Calculated properties

According to DFT (LDA), Ni6Co [C2/m] has a density of states within about 0.2 eV of the Fermi level of 1.369 states/eV per atom, a spin polarisation near the Fermi level of -75.21 % and a largest spin moment on one atom of 1.671 μB. At the DFT (LDA) level, Ni2KSe2 [I4/mmm] shows a density of states within about 0.2 eV of the Fermi level of 1.127 states/eV per atom. According to optB86b-vdW, the (110) face-centered cubic hafnium metal surface (film thickness 14.0 Å) has a density of states within about 0.2 eV of the Fermi level of 1.390 states/eV per atom. According to r2SCAN+rVV10, a (101)-oriented surface of tetrataenite (FeNi) (film thickness 6.2 Å) has a density of states within about 0.2 eV of the Fermi level of 0.805 states/eV per atom, a spin polarisation near the Fermi level of -63.80 % and a largest spin moment on one atom of 3.091 μB. At the DFT (LDA) level, a (100)-oriented surface of Ca2CuO2Cl2 (CCOC) [I4/mmm] (film thickness 3.8 Å) shows a density of states within about 0.2 eV of the Fermi level of 0.200 states/eV per atom. According to DFT-PBE, a (100) film of Cu2Sb (about 8 Å thick) has a density of states within about 0.2 eV of the Fermi level of 0.385 states/eV per atom. At the DFT-PBE level, the (100) surface of BaAg2As2 [I4/mmm] (9.0 Å film) shows a density of states within about 0.2 eV of the Fermi level of 0.218 states/eV per atom. According to DFT-PBEsol, MoW2Si6 [C2/m] has a density of states within about 0.2 eV of the Fermi level of 0.086 states/eV per atom. According to PBE+D3(BJ), the (0001) rhombohedral elemental bismuth surface (film thickness 11.6 Å) (remark: doubtful) has a density of states within about 0.2 eV of the Fermi level of 0.099 states/eV per atom. At the PW91 level, the (111) L12 Ni3Pt surface [Pm-3m] (film thickness 10.6 Å) (remark: doubtful) shows a density of states within about 0.2 eV of the Fermi level of 1.689 states/eV per atom. At the DFT-PBEsol level, Ag (elemental silver) shows a density of states within about 0.2 eV of the Fermi level of 0.256 states/eV per atom and a mean Fermi velocity of 14.38 10⁵ m/s. At the optB88-vdW level, the (100) ordered Ta0.5Nb0.5As0.5P0.5 surface [Imm2] (film thickness 6.7 Å) shows a density of states within about 0.2 eV of the Fermi level of 0.493 states/eV per atom. At the DFT-PBEsol level, the (110) ordered Hf0.5Zr0.5N surface [P4/mmm] (film thickness 6.8 Å) shows a density of states within about 0.2 eV of the Fermi level of 0.348 states/eV per atom. According to DFT-PBEsol, the (001) PdPtGeSi surface [P21/m] (film thickness 12.2 Å) has a density of states within about 0.2 eV of the Fermi level of 0.329 states/eV per atom. According to r2SCAN+D3(BJ), Cu2LaGe2 [I4/mmm] has a density of states within about 0.2 eV of the Fermi level of 0.267 states/eV per atom. According to DFT (LDA), CdSe [Fm-3m] (remark: doubtful) has a density of states within about 0.2 eV of the Fermi level of 0.240 states/eV per atom.